First-principles data

| crystal | case | method | remark | result |
|---|---|---|---|---|
| amorphous InGaZnO4 | In atom (bonded to 6 O; 3.60 Å from the defect) at an O vacancy holding two H (charge +2; as one H on metal and a hydroxyl; the missing O was bonded to 2 Ga and 1 Zn; nearest metals Ga at 1.8 Å, Ga at 1.9 Å, Zn at 2.5 Å, Zn at 3.9 Å and Ga at 3.9 Å) | HSE06 on r2SCAN geometries | such values missed their lab check, which had only other elements; a learned potential made the glass | quadrupole coupling constant C_Q of ¹¹⁵In -130 MHz |
| amorphous In-Ga-Zn oxide (In:Ga:Zn = 4:1:1) | In atom (neighbours O at 2.13, 2.17, 2.21, 2.22, 2.23 and 2.25 Å; nearest metal Zn at 3.07 Å; 2.38 Å from the defect) at interstitial H (charge +1; as a hydroxyl; nearest metals In at 2.4 Å, In at 2.6 Å, In at 2.7 Å, Zn at 2.7 Å and In at 3.1 Å) | LAK on r2SCAN geometries | such values missed their lab check, which had only other elements; a learned potential made the glass | quadrupole coupling constant C_Q of ¹¹⁵In 190 MHz; asymmetry η_Q of the quadrupole coupling tensor 0.66 |
| In-Ga-Zn oxide (amorphous, 3:1:2 metal atomic ratio) | In atom (with a share of the trapped electrons; neighbours O at 2.07, 2.13, 2.27 and 2.34 Å; nearest metal In at 2.97 Å; 1.72 Å from the defect) at an O vacancy (charge 0; the missing O was bonded to 4 In; nearest metals In at 1.7 Å, In at 2.1 Å, In at 2.2 Å, In at 2.4 Å and Ga at 3.4 Å) | HSE06 on r2SCAN geometries | such values missed their lab check, which had only other elements; a learned potential made the glass; includes a lasting rearrangement of the glass; the sign means little, as η is near 1 | quadrupole coupling constant C_Q of ¹¹⁵In -315 MHz; asymmetry η_Q of the quadrupole coupling tensor 0.94 |
| amorphous InZnO_x (In/Zn = 2/1) | In atom (bonded to 5 O at 2.04 to 2.24 Å) (the lower in coupling of 2 such), melt-quench model no. 2, without defects | r2SCAN with semicore states | such values missed their lab check, which had only other elements; a learned potential made the glass | quadrupole coupling constant C_Q of ¹¹⁵In 116 MHz |
| In-Ga-Zn oxide (amorphous, 2:2:1 metal atomic ratio) | In atom (neighbours O at 2.09, 2.10 and 2.17 Å; H at 1.75 Å; nearest metal In at 3.42 Å; 1.75 Å from the defect) at interstitial H (charge -1; as H on metal; nearest metals In at 1.7 Å, In at 3.1 Å, In at 3.2 Å, Ga at 3.4 Å and Ga at 3.5 Å) | HSE06 on r2SCAN geometries | such values missed their lab check, which had only other elements; a learned potential made the glass; usually not the lowest form at this charge; includes a lasting rearrangement of the glass | quadrupole coupling constant C_Q of ¹¹⁵In -347 MHz; asymmetry η_Q of the quadrupole coupling tensor 0.83 |
| amorphous In-Ga-Zn oxide (In:Ga:Zn = 10:1:1) | In atom (bonded to 6 O; to 7 O without the defect; 2.60 Å from the defect) at interstitial H (charge +1; as a hydroxyl; nearest metals In at 2.5 Å, In at 2.6 Å, In at 2.7 Å, In at 2.9 Å and In at 3.1 Å) | LAK on r2SCAN geometries | such values missed their lab check, which had only other elements; a learned potential made the glass; includes a lasting rearrangement of the glass | quadrupole coupling constant C_Q of ¹¹⁵In 135 MHz |
| In-Ga-Zn oxide (amorphous, 1:1:2 metal atomic ratio) | In atom (bonded to 5 O at 2.07 to 2.38 Å), melt-quench model no. 3, without defects | LAK on r2SCAN geometries | such values missed their lab check, which had only other elements; a learned potential made the glass | quadrupole coupling constant C_Q of ¹¹⁵In 188 MHz |
| amorphous In-Ga oxide (In:Ga = 1:2) | In atom (neighbours O at 2.12, 2.15, 2.16 and 2.26 Å; H at 1.77 Å; nearest metal Ga at 2.99 Å; 1.77 Å from the defect) at interstitial H (charge -1; as H on metal; nearest metals In at 1.8 Å, Ga at 1.9 Å, Ga at 3.2 Å, In at 3.3 Å and Ga at 3.7 Å) | HSE06 on r2SCAN geometries | such values missed their lab check, which had only other elements; a learned potential made the glass; usually not the lowest form at this charge | quadrupole coupling constant C_Q of ¹¹⁵In -220 MHz; asymmetry η_Q of the quadrupole coupling tensor 0.54 |
| In-Ga-Zn oxide (amorphous, 2:1:1 metal atomic ratio) | In atom (bonded to 5 O at 2.04 to 2.23 Å), melt-quench model no. 1, without defects | HSE06 on r2SCAN geometries | such values missed their lab check, which had only other elements; a learned potential made the glass | quadrupole coupling constant C_Q of ¹¹⁵In 182 MHz |
| In-Ga-Zn oxide (amorphous, 5:1:6 metal atomic ratio) | In atom (bonded to 5 O at 2.08 to 2.26 Å), melt-quench model no. 2, without defects | HSE06 on r2SCAN geometries | such values missed their lab check, which had only other elements; a learned potential made the glass | quadrupole coupling constant C_Q of ¹¹⁵In 233 MHz |
| In-Ga-Zn oxide (amorphous, 1:2:1 metal atomic ratio) | In atom (bonded to 5 O; 3.78 Å from the defect) at an O vacancy holding one H (charge -1; as H on metal; the missing O was bonded to 1 In and 2 Ga; nearest metals In at 1.6 Å, Ga at 1.7 Å, Ga at 2.0 Å, Zn at 3.4 Å and In at 3.8 Å) | LAK on r2SCAN geometries | such values missed their lab check, which had only other elements; a learned potential made the glass; metals trap two of the electrons, and in HSE06 such forms are almost never as stable as charge +1 | quadrupole coupling constant C_Q of ¹¹⁵In -245 MHz |
| amorphous In-Ga-Zn oxide (In:Ga:Zn = 5:1:3) | In atom (bonded to 6 O at 2.10 to 2.31 Å), defect-free, quenched sample 3 | r2SCAN with semicore states | such values missed their lab check, which had only other elements; a learned potential made the glass | quadrupole coupling constant C_Q of ¹¹⁵In -232 MHz |